Calculated properties

With r2SCAN on r2SCAN+rVV10 geometries, we obtain for an unsupported (101) nanosheet comprising 8 cationic layers of orthorhombic Pca21-Hf0.5Zr0.5O2 (P ∥ c, alternating Hf/Zr planes, 1 O_ads (peroxo) per face per 37 Å²) (remark: not checked against measurements; includes the effect of the field from its faces' net charge; the bare film is only metastable; it may have no barrier to the lower form; only metastable) an energy change from the bare film (per O added as a peroxide, taking up O2, negative if favorable) of -0.293 eV. Calculations on the aqueous cleavage of the Si-H bond of Si(SiH3)F2-H (a cluster model of silicon) by water (helped by H3PO4) (3 further explicit waters, etchant at 1 mol/L, associative path) with ωB97M-V/SMD//B3LYP-D4 (remark: this method missed its lab check) yield a Gibbs energy of the reactant complex relative to the separated reactants (25 °C) of 14.6 kJ/mol, a Gibbs energy of the first transition state relative to the separated reactants (Si-O forms and H transfer, 25 °C) of 57.9 kJ/mol, a Gibbs energy of the intermediate relative to the separated reactants (adduct, 25 °C) of 35.9 kJ/mol, a Gibbs energy of the second transition state relative to the separated reactants (Si-H breaks and H transfer, 25 °C) of 72.0 kJ/mol and a Gibbs energy of the product complex relative to the separated reactants (25 °C) of -72.9 kJ/mol. Calculations on interstitial Al in cubic InAs (F-43m) (charge state +3, free-carrier scattering neglected, defect concentration 1 × 10²⁰ cm⁻³) with HSE06 (partly with r2SCAN force constants) + T-matrix and Boltzmann transport (remark: the same calculation in r2SCAN missed its lab check on dopants that give free carriers; the defect's scattering is probably a little low) yield a lattice thermal conductivity at 300 K (with only the defect's force-constant change, as if it had no mass) of 15.1 W/(m K). With r2SCAN+rVV10, we obtain for the etch step (*Cl)2(*O)2(*OH)InCl → the surface without it + InCl3(g) (InCl3 leaving; once the site has reacted with 3 HCl) on bare bixbyite In2O3(111) slab (cell area 1.78 nm²) (remark: other bonds change too) a zero-point correction to the reaction energy (to the separated products) of -0.02 eV. With HSE06 hybrid DFT, we obtain for a near-interface Si dangling bond with three O back-bonds at SiO2/Si-strained Si0.5Ge0.5(001) (3.6 Å into the amorphous SiO2 from interface 2, total charge 0, reaction: Si-F + H2O → Si-OH + HF) (remark: one path at one site in one model; not checked against measurements) an energy of the initial state relative to the neutral passivated site alone and H2O in the gas of -0.05 eV and an energy of the transition state relative to the neutral passivated site alone and H2O in the gas of 1.25 eV. Calculations on one H2O molecule in glassy Y2Si2O7 (at one cell's bottleneck, in a ring of 4 Y, 3 Si and 7 O atoms, centred 1.3 Å from the nearest atom of the undisturbed glass, closest contact H to O 1.39 Å) with r2SCAN+rVV10 (remark: not checked against measurements; a learned potential made the glass; bonds of the glass change; for the intact gas, which may also react with the glass; one of the path's saddles is unconfirmed, so the barrier may be too low; a lower path may be missing; the top is approximate, as no saddle converged) yield a barrier to permeation (highest point of the easiest path through the glass, relative to the free gas) of 0.92 eV, a barrier to diffusion (highest point of the easiest path through the glass, relative to the lowest site) of 2.16 eV and a zero-point correction to the barrier to permeation of 0.08 eV. Calculations on a surface Rh atom (bonded to 9 Rh, and to C of the adsorbate; 0.2 Å above the adsorbate-free surface's top heavy atom) beside reacted Cr(CO)6 (split into C4CrO4 (on Rh) and 2 × CO (on Rh)) on bare Rh(111) (coverage 1.01 per nm²) with r2SCAN on r2SCAN+rVV10 geometries (remark: other products may be lower) yield a Bader charge of Rh (ground state) of 0.07 e and a Bader charge of Rh (with the core hole, counting its charge) of -0.06 e. With r2SCAN ΔSCF, we obtain for a defect pair of substitutional Mg on the Si site and substitutional Zr on the Si site in quartz (SiO2) (P3221) (charge -2, atom: Mg with 4 O at 1.87 to 1.92 Å, part of the defect) (remark: such values missed their lab check, which had only other elements; the frozen core may make Mg's shifts 10 to 20% too large) a core-level Mg 2p binding-energy shift (relative to Mg on Si's site at charge -2) of 0.15 eV, an initial-state part of the Mg 2p shift (relative to Mg on Si's site at charge -2) of 0.28 eV and a final-state (screening) part of the Mg 2p shift (relative to Mg on Si's site at charge -2) of -0.13 eV.